At the DFT (PBEsol) level, PtPdNi$_{2}$ [R3m] shows a longitudinal sound velocity v$_{l}$ (polycrystalline) of 5.067 km s⁻¹, an aggregate shear-wave velocity V$_{S}$ of 2.551 km s⁻¹ and an elastic Debye temperature θ$_{D}$ of 363.2 K.
At the DFT (r2SCAN) level, ordered InSe$_{0.5}$S$_{0.5}$ [Pmn2$_{1}$] shows a direction-averaged hole mass m$_{h}$ (harmonic mean) of 0.552 m₀.
At the PET-MAD-S 1.6 (machine-learned potential) level, Zn8N4H3F [C222] shows a max. Γ phonon freq. (computed cell) of 957.0 cm-1.
According to DFT (PBEsol), a film, in (100) orientation, of IrNi$_{3}$B$_{2}$ (~11 Å thick ({111} of the parent cubic lattice), outermost Ir replaced by Rh) has a density of states N(E) averaged over approximately E$_{F}$ ± 0.2 eV of 0.530 states/eV per atom.
According to PBEsol+DMFT, LiFeO$_{3}$ [P1] (remark: not the ground state) has a largest screened d-shell local moment in the paramagnetic phase of 2.778 Bohr magnetons and a largest instantaneous d-electron local moment of 3.053 Bohr magnetons.
At the PBEsol+DMFT level, a rhodium atom occupying a silicon lattice site in η-Fe$_{5}$Si$_{3}$ (16.7% Rh-doped) shows a largest screened d-shell local moment in the paramagnetic phase of 2.228 Bohr magnetons and a largest instantaneous d-electron local moment of 2.555 Bohr magnetons.
At the OFR2 level, a neutral C interstitial in ScZr4In5 [P4/mmm] (40-atom cell, from the pure elements) (remark: doubtful: it includes the strain energy of another functional's geometry) shows a defect formation energy of 0.0 eV.
At the PET-OMat-S (machine-learned potential) level, Co substituting for Sb (site 3 of 3) in hexagonal Sb2Te [P-3m1] (1 in 24) (remark: doubtful: it includes the strain energy of another functional's geometry) shows an energy of substitution of 1.5 eV.
At the hybrid DFT (HSE06) level, Ag$_{3}$PTe$_{4}$(100) surface [Pmn2$_{1}$] (slab thickness = 13.0 Å) shows a surface energy of 0.2 J m⁻².
At the DFT (LDA) level, a tantalum atom occupying a lead lattice site in rocksalt PbSe (1 of 16 replaced) (remark: doubtful: it includes the strain energy of another functional's geometry) shows an energy of substitution of 2.6 eV.
At the DFT (PBEsol) level, SrMg$_{5}$Pd$_{2}$(010) surface [Immm] (slab thickness = 4.1 Å) shows a work function Φ of 3.1 eV.
At the r²SCAN+rVV10 level, a silver atom occupying a zinc lattice site (site 2 of 3) in Sr$_{2}$AuZn$_{4}$Sn$_{3}$ [C222] (1 of 12 replaced) shows a density of states N(E) averaged over approximately E$_{F}$ ± 0.4 eV of 0.314 states/eV per atom.
At the BLYP level, CdSn$_{3}$Se$_{4}$ [P4/mmm] (remark: doubtful: it includes the strain energy of another functional's geometry) shows a formation energy of -0.4 eV per atom.
At the TASK level, RbPS$_{3}$(110) surface [Immm] (slab thickness = 10.7 Å) shows an electron affinity of 2.6 eV.
According to DFT (r2SCAN), Pt2CuIn4 [R-3m] has a formation energy of -0.4 eV per atom.
At the DFT (PBEsol) level, a lead atom occupying a calcium lattice site in CaYSe$_{2}$ [P4/mmm] (1 of 8 replaced) shows an energy of substitution of 3.7 eV.